First-principles data

Compound; Symmetry; Theory; Remark; Magnetic moment [μB per atom]
TlYbI3; Cmcm; DFT (PBE); -; 0.00
EuGa2; P6/mmm; DFT (r2SCAN); -; 0.00
BiSbO3; I4_1md; DFT (PBE); -; 0.00
SrPa2O6; C2/m; DFT (r2SCAN); -; 0.00
YAg2In; Fm-3m; DFT (r2SCAN); -; 0.00
CaAs; P-62m; r²SCAN+rVV10; -; 0.00
Mn2Ni4GaSn; R-3m; DFT (r2SCAN); -; 1.13
YAsS; Pnma; r²SCAN+rVV10; -; 0.00
LiHfIrPb; F-43m; DFT (r2SCAN); -; 0.00
HfSi2C3; R3m; DFT (PBE); -; 0.00
LiDyS2; P-3m1; vdW-DF3-opt2; 4f moments left out; 0.00
rutile VO2; -; r²SCAN+U+rVV10; -; 0.33
RbSrNb2O6; P4/mmm; DFT (r2SCAN); -; 0.00
Sr2PdSb; Fm-3m; DFT (r2SCAN); -; 0.00
LiAlSi; P6_3mc; DFT (r2SCAN); -; 0.00
SrRuO4; I4_1/a; DFT (r2SCAN); -; 0.00